Within r2SCAN+rVV10, HfCp(NMe2)3 adsorbed on diamond(100)-(2×1), with one H on each dimer atom (molecular adsorption, coverage 0.99 nm⁻²) is found to have an adsorbate net charge from Bader analysis of -0.01 e and a shift in the local vacuum level above the surface upon adsorption of -0.05 eV.
Within a mean-field microkinetic model on r2SCAN+rVV10//rev-vdW-DF2 (worse than guessing on published processes), Mo thermal ALD on Mo(110) with Mo(N(CH3)2)4 as the precursor and Zn(C2H5)2 as the co-reactant (doses: 10 Pa for 2 s then 100 Pa for 10 s, with 5 s purges) (remark: this model missed its lab check; the model has no sink for the precursor's carbon, so any that stays limits growth; saturation is unsure, as dense layers rebuild the surface; the cycles deposit an excess of the co-reactant's metal, with solid C favoured; the outcome rests on a by-product's vapour pressure, which is very unsure) is found to have a net GPC (Mo, 200 °C) of 0.00 atoms/nm².
Within r2SCAN+rVV10, an unsupported (001) nanosheet comprising 3 cationic layers of orthorhombic Pca21-Hf0.5Zr0.5O2 (polar axis c, Hf and Zr in alternate planes, 1×2 cell, with 1 × (O²⁻ added on the positive face and O²⁻ taken off on the negative face) per 53 Å² cell, faces named by its polarization as cut) (remark: not checked against measurements; the film left that phase as it relaxed, and what it became depends on the search) is found to have a mean nearest-neighbor cation–anion distance in cation layer 1 from the polarization's positive face of 2.042 angstrom, a mean nearest-neighbor cation–anion distance in cation layer 2 from the polarization's positive face of 2.107 angstrom and a mean nearest-neighbor cation–anion distance in cation layer 3 from the polarization's positive face of 2.052 angstrom.
Within CCSD(T)//ωB97X-D3(BJ), the gas-phase dissociative electron attachment e⁻ + Mg(NH2)(OiPr) → Mg(NH2) + OiPr⁻ (remark: not checked against measurements) is found to have a thermodynamic threshold energy at 0 K of 2.48 eV.
An O atom (bonded to 2 In and 1 Zn; 3.95 Å from the defect) at interstitial H (charge -1; as H on metal; nearest metals Ga at 1.5 Å, In at 2.3 Å, In at 2.9 Å, In at 3.1 Å and In at 3.3 Å) in amorphous In-Ga-Zn-O (In:Ga:Zn = 2:1:1) was studied in LAK on r2SCAN geometries (remark: such values missed their lab check; a learned potential made the glass; usually not the lowest form at this charge; includes a lasting rearrangement of the glass), where its ¹⁷O quadrupole coupling constant (C_Q) equals -2.29 MHz.
Within RPBE, a Si dangling bond (backed by three O) near the interface of SiO2 on Si(001) (model 2) (2.6 Å into the amorphous SiO2 from interface 1, total charge 0, reaction: Si-H → bare Si + H on a nearby anion) (remark: one path at one site in one model; the same calculation in HSE06 missed its lab check) is found to have an Ea (forward) of 3.34 eV.
An O atom (bonded to 2 In and 1 Zn; 3.77 Å from the defect) at interstitial H (charge -1; as H on metal; nearest metals Ga at 1.5 Å, Ga at 2.8 Å, Zn at 3.0 Å, Ga at 3.1 Å and Zn at 3.7 Å) in a-InGaZnO4 at a low density of 5.24 g/cm³ was studied in DFT-r2SCAN (remark: such values missed their lab check; a learned potential made the glass; usually not the lowest form at this charge), where its ¹⁷O quadrupole coupling constant (C_Q) equals 3.21 MHz and its EFG tensor asymmetry equals 0.80.
Within PBE0-D3(BJ), the gas-phase reaction Sb(SiH3)3 → Sb(SiH3)2 + SiH3 is found to have a ΔH_diss(298 K) of the bond of 248.6 kJ mol⁻¹ and a reaction entropy change at 298 K, 1 bar of 166 J/(mol K).
Within LAK on r2SCAN geometries, an O atom (bonded to 2 In and 2 Ga; 3.04 Å from the defect) at an O vacancy holding one H (charge +1; as H on metal; the missing O was bonded to 2 In and 1 Ga; nearest metals In at 2.0 Å, In at 2.1 Å, Ga at 2.8 Å, In at 3.1 Å and Ga at 3.2 Å) in amorphous ternary oxide containing indium and gallium in a mole ratio of 2 to 1 (remark: such values missed their lab check; a learned potential made the glass; includes a lasting rearrangement of the glass) is found to have a ¹⁷O quadrupole coupling constant (C_Q) of 4.39 MHz.
Within DFT-HSE06, a substitutional nitrogen impurity (N_O) in amorphous In-Ga-Zn-O of composition In:Ga:Zn = 3:1:1 (original O-site coordination: 1 Ga + 3 In at 1.87, 2.18, 2.25 and 2.30 Å, respectively) (remark: a learned potential made the glass; not checked against measurements, and a related check on crystals missed; one site in one model) is found to have a V_O filling energy per ½N2 (charge 0 vacant, -1 occupied, εF at the CBM, negative if energy is released) of 0.28 eV and a V_O filling energy per ½N2 (charge +2 vacant, -1 occupied, εF at the CBM, negative if energy is released) of 0.11 eV.
the gas-phase reaction Al(CH3CH(CH2)CH3)2Br → Al(CH3CH(CH2)CH3)2 + Br was studied in a collision-limit estimate on CCSD(T)//PBE0-D3(BJ) with Lindemann falloff (remark: not checked against measurements), where its log k upper limit (base 10, k in s⁻¹) at 300 °C and 100 Pa N2 equals -24.0.
Within r2SCAN ΔSCF, a N–O defect pair (NAs–OAs) in cubic AsGa (charge +1, atom: O with 3 Ga at 2.01 to 2.02 Å, part of the defect) (remark: such values missed their lab check; one k-point can split like atoms by about 0.3 eV) is found to have an O 1s core-level binding energy shift relative to substitutional O on the As site in charge state +1 of -0.03 eV, an initial-state O 1s binding-energy shift with respect to the O_As defect with charge +1 of -0.09 eV and a core-hole screening contribution to the O 1s binding-energy shift with respect to substitutional O_As with charge +1 of 0.06 eV.
Pca2₁ ZrO2 with 3.12% Be on cation sites, compensated by vacancies on 1.56% of O sites (fully relaxed, single Zr31BeO63 SQS) was studied in DFT (LDA) (remark: not checked against measurements; uncertain, as one strain is very soft), where its K_VRH equals 207 GPa and its arithmetic mean of the Voigt and Reuss shear moduli equals 93 GPa.
The (001) facet of AlCu in C2/m, #12 (outer planes as cut: Al/Al/Cu2/AlCu at depths of 0.0/0.2/1.5/2.8 Å, axes: 12.1 × 4.1 × 6.9 Å) was studied in rev-vdW-DF2 (remark: not checked against measurements), where its work function equals 4.3 eV.
Ru at the coincidence interface of Mo(110) with O-terminated α-quartz SiO2(0001) (substituting on the most compressed Mo site, one solute atom per 1.19 nm², matched at 17:6 surface cells, rotated by 4.7°, SiO2 strained by -0.9% and -4.3%) was studied in DFT-r2SCAN (remark: not checked against measurements; an idealized interface, with no sites tried inside the SiO2; the partner has distorted), where its segregation energy from substitutional solution in bulk molybdenum (negative when the solute is bound) equals -0.05 eV.
one Ru atom on free-standing graphene with a single C vacancy whose 3 rim atoms are replaced by N (where it lands) was studied in r2SCAN+rVV10, where its Bader partial charge of ruthenium equals 0.90 e, its local magnetic moment on the Ru atom from Hirshfeld partitioning equals 0.00 μ_B, its total spin moment of the cell equals 0 μ_B and its closest Ru–N distance equals 1.91 angstrom.
Within HSE06 on r2SCAN geometries, an O atom (bonded to 3 Ga; 2.39 Å from the defect) at interstitial H (charge -1; as H on metal; nearest metals Ga at 1.6 Å, Ga at 1.9 Å, Ga at 2.8 Å, Ga at 2.9 Å and Ga at 2.9 Å) in am-Ga2O3 (remark: such values missed their lab check; a learned potential made the glass; usually not the lowest form at this charge) is found to have a ¹⁷O quadrupole coupling constant (C_Q) of 6.21 MHz.
Within B2GP-PLYP-D3(BJ)//ωB97X-D3(BJ), the gas-phase dissociative ionization e⁻ + Ru(EtCp)Et(CO)2 → RuEt(CO)2 + EtCp⁺ + 2 e⁻ (remark: not checked against measurements; a ground state's spin is unsure) is found to have a thermodynamic threshold energy at 0 K of 11.97 eV.
TiHBr3(ads) → TiBr3(ads) + H(ads) on Al-terminated γ-TiAl(110) was studied in RPBE//rev-vdW-DF2 (remark: may include the slab's own magnetism), where its activation energy (Ea) relative to the adsorbed reactant state equals 0.40 eV.
CH3C(CH3)NH on the Si-terminated (10-12) surface of TaSi2 was studied in rev-vdW-DF2 (remark: this method missed its lab check), where its adsorption energy, with more negative values meaning stronger binding equals -1.77 eV and its formation energy referenced to gas-phase CH4, NH3 and H2 equals 1.36 eV.
Within DFT-r2SCAN, CSi in F-43m, #216 (tensile axis ∥ [100], all other σij = 0) is found to have a strain energy at 15% tensile strain of 263.9 meV per atom, a strain energy at 17.5% tensile strain of 357.9 meV per atom, a strain energy at 20% tensile strain of 464.5 meV per atom, a strain energy at 22.5% tensile strain of 582.7 meV per atom, a strain energy at 25% tensile strain of 711.4 meV per atom and a strain energy at 27.5% tensile strain of 849.1 meV per atom.
the gas-phase dissociative ionization e⁻ + GeF4(OMe2) → GeF3(OMe2) + F⁺ + 2 e⁻ was studied in PBE0-D3(BJ)//ωB97X-D3(BJ) (remark: not checked against measurements), where its thermodynamic threshold energy at 0 K equals 22.46 eV.
The reaction O-Hf(NEtMe)3* + H2O → O-Hf(NEtMe)2(OH)* + HNEtMe (co-reactant's ligand exchange; following O-H* + Hf(NEtMe)4 → O-Hf(NEtMe)3* + HNEtMe; the grafted Hf is bonded to one O and one OH of the surface) on non-crystalline Ta2O5 with 4.7 surface OH per nm² (lateral cell area of 1.27 nm²) was studied in ωB97M-V//r2SCAN+rVV10 (remark: r2SCAN+rVV10 missed its lab check on barriers; a barrierless path may exist; a higher saddle may lie on the way; one patch of a glass that a learned potential made), where its energy barrier measured from the adsorbed state equals 0.59 eV, its apparent barrier referenced to separated reactants equals -0.18 eV, its reverse barrier from the adsorbed products equals 1.09 eV and its Ea,overall incl. desorption (largest energy increase from any state to a later one) equals 1.06 eV.
Within transition-state theory on HSE06-D3(BJ)//r2SCAN+rVV10, the reaction O-H* + Ru(tmm)(CO)3 → O-Ru(CO)3(tmm·H)* (Ru(tmm)(CO)3 = tricarbonyl(trimethylenemethane)ruthenium) at a full inhibitor layer of methanesulfonic acid (bound by MeSO3H + OH* → CH3SO3* + H2O; 3.4 per nm²), less one molecule per cell, on non-crystalline SiO2 with 4.1 surface OH groups per square nanometer (lateral cell area 1.45 nm², under 10 Pa of gas) (remark: not checked against measurements; from a constrained structure, not a true saddle; one patch of a glass that a learned potential made; the product can fall back, so it assumes a further step that takes 1 s; the slab has a lower form; with estimated vibrations) is found to have a log₁₀ of the net reaction rate per surface site (s⁻¹) at 150 °C, side reactions ignored of -15.0, a log₁₀ of the net reaction rate per surface site (s⁻¹) at 250 °C, side reactions ignored of -14.9 and a log₁₀ of the net reaction rate per surface site (s⁻¹) at 350 °C, side reactions ignored of -14.8.